{"formula": "PtSi4C4Sn", "sg": "P3m1", "case": "+1.5% biaxial strain in the (11-20) plane, other dimensions held", "xc": "DFT-PBEsol", "density of states within about 0.2 eV of the Fermi energy [states/eV per atom]": 0.153, "strain energy Es [meV atom⁻¹]": 7.802, "average in-plane stress (tensile positive) [GPa]": 6.484}
{"formula": "ordered Al₀.₅In₀.₅GaS₂Se", "sg": "No. 1", "xc": "SevenNet-0+D3(BJ) (machine-learned potential)", "VRH shear modulus G [GPa]": 16.90, "aggregate Young's modulus Y (VRH) [GPa]": 43.48, "largest normal-mode wavenumber at the simulation cell's Brillouin-zone center [cm-1]": 386.7, "formation energy referenced to the Cm phases of InGaS₂Se and AlGaS₂Se [meV atom⁻¹]": 2.047, "Hill-averaged Poisson ratio": 0.286, "polycrystalline longitudinal sound velocity [km/s]": 3.708}
{"formula": "Ag₂LiPd₃Sc₆", "sg": "No. 71", "xc": "SevenNet-0 (machine-learned potential)", "VRH shear modulus G [GPa]": 11.97, "aggregate Young's modulus Y (VRH) [GPa]": 34.28, "largest normal-mode wavenumber at the simulation cell's Brillouin-zone center [cm-1]": 324.6, "formation energy referenced to the Fm3̄m phases of Sc₂PdAg and Sc₂PdLi [meV atom⁻¹]": -11.94, "Hill-averaged Poisson ratio": 0.431, "polycrystalline longitudinal sound velocity [km/s]": 4.112}
{"formula": "ordered Ga₀.₇₅Al₀.₂₅As₀.₇₅Sb₀.₂₅", "sg": "No. 160", "xc": "hybrid DFT (HSE06)", "average volume per atom [Å³/atom]": 24}